Calculations on an orthorhombic Ba2Pt3(110) slab (Cmce, no. 64) (9.7 Å thick) with DFT (r2SCAN) yield a work function Φ of 2.76 eV. Calculations on a tetragonal ordered CoIn0.2Al0.8(101) slab (P4/mmm, no. 123) (11.1 Å thick) with DFT (PBEsol) yield a work function Φ of 4.04 eV. Calculations on a film, in (110) orientation, of Ca3Ga4Si2 (~8 Å thick, indexed on the ordered crystal's axes) with vdW-DF-C09 yield a work function Φ of 3.79 eV. Calculations on a sheet of VPt2S4Te2 (C2/m) (1 layer) with rVV10 (remark: doubtful: the cells may differ in a second way, such as a distortion that only some of them made, so their differences needn't come from the stated change) yield a work function Φ of 5.33 eV. Calculations on Bi substituting for Te in a sheet of WTe2 (1 in 24) with hybrid DFT (HSE06) yield a work function Φ of 4.85 eV. Calculations on the (110) surface of V2MoSi (Ama2) (3.8 Å film) with DFT (r2SCAN) yield a work function Φ of 4.09 eV. Calculations on a film, in (110) orientation, of Co2AlSi (slab thickness of about 8 Å, indexed in the ordered cell, Al atoms nearest the surface replaced with In) with DFT (PBEsol) yield a work function Φ of 4.71 eV. Calculations on a NaCl-type uranium monoarsenide(001) slab (17.1 Å thick) with DFT (PBEsol) yield a work function Φ of 3.70 eV. With DFT (LDA), we obtain for a tetragonal Sr4Mg3Ag(110) slab (P4/mmm, no. 123) (14.3 Å thick) a work function Φ of 1.84 eV. With r2SCAN+rVV10, we obtain for a two-dimensional crystal of trigonal SnGe2Te3 (P3m1, no. 156) (thickness of 2 layers) (remark: doubtful) a work function Φ of 3.76 eV. With r2SCAN+rVV10, we obtain for a two-dimensional crystal of tetragonal Hf3Se2 (I4/mmm, no. 139) (thickness of 2 layers) (remark: doubtful) a work function Φ of 3.94 eV. With r2SCAN+D3(BJ)-ATM, we obtain for a rhombohedral Cu6Al(11-20) slab (R-3m, no. 166) (3.9 Å thick) a work function Φ of 4.53 eV. With DFT (r2SCAN), we obtain for the (100) surface of Ta2NbW2Mo4 (C2/m) (19.3 Å film) a work function Φ of 4.25 eV. With hybrid DFT (HSE06), we obtain for the (100) surface of YRh2GaSi (P4/nmm) (4.1 Å film) (remark: doubtful) a work function Φ of 4.10 eV. Calculations on a tetragonal TiBi4(100) slab (P4/mcc, no. 124) (13.9 Å thick) with DFT (r2SCAN) yield a work function Φ of 4.40 eV. With MS-B86bl, we obtain for a trigonal Ru2Co(0001) slab (P-3m1, no. 164) (6.3 Å thick) a work function Φ of 5.11 eV. With BEEF-vdW, we obtain for a tetragonal YRu2Ge2(100) slab (I4/mmm, no. 139) (4.2 Å thick) a work function Φ of 4.57 eV. Calculations on a monoclinic Au2Ag12In5(110) slab (C2/m, no. 12) (13.3 Å thick) with hybrid DFT (HSE06) yield a work function Φ of 4.19 eV. With hybrid DFT (HSE06), we obtain for a (110)-oriented surface of cubic ruthenium monohydride (RuH) (Fm-3m, no. 225) (5.6 Å thick) a work function Φ of 4.54 eV. Calculations on the (0001) surface of Ta3Mo4 (R-3m) (6.5 Å film) with r2SCAN+SOC yield a work function Φ of 3.73 eV. Calculations on a film, in (110) orientation, of MgLaNiAl (~8 Å thick, indexed on the ordered crystal's axes) with WC yield a work function Φ of 3.61 eV. Calculations on a monoclinic Au3GaSn(010) slab (P21/m, no. 11) (8.4 Å thick) with hybrid DFT (HSE06) yield a work function Φ of 4.63 eV. With DFT (LDA), we obtain for an orthorhombic IrNi5(010) slab (Amm2, no. 38) (3.8 Å thick) a work function Φ of 4.46 eV. With DFT (r2SCAN), we obtain for a monoclinic Ag4Cu(001) slab (C2/c, no. 15) (6.9 Å thick) a work function Φ of 4.51 eV. Calculations on the (100) surface of Nb5Au (Cmmm) (4.6 Å film) with DFT (r2SCAN) yield a work function Φ of 4.33 eV. With DFT (LDA), we obtain for an orthorhombic ZrNiSi2(001) slab (Cmcm, no. 63) (3.8 Å thick) a work function Φ of 4.81 eV. Calculations on a film, in (010) orientation, of WPt3Ni (~14 Å thick, indexed on the ordered crystal's axes) with hybrid DFT (HSE06) yield a work function Φ of 5.25 eV. Calculations on a tetragonal Ir3Ni(110) slab (P4/mmm, no. 123) (3.8 Å thick) with DFT (r2SCAN) yield a work function Φ of 5.58 eV. With DFT (r2SCAN), we obtain for a gallium dopant on a tin site in a sheet of ZrSnSe4 (with 25% gallium) a work function Φ of 6.34 eV. Calculations on a hexagonal MgIr2(10-10) slab (P63/mmc, no. 194) (8.9 Å thick) with DFT (PBEsol) yield a work function Φ of 4.20 eV. With DFT (r2SCAN), we obtain for an orthorhombic Ti2VSi3(010) slab (Amm2, no. 38) (5.6 Å thick) a work function Φ of 4.59 eV. Calculations on a hexagonal NbCoGe(11-20) slab (P63mc, no. 186) (4.0 Å thick) with DFT (r2SCAN) yield a work function Φ of 4.54 eV.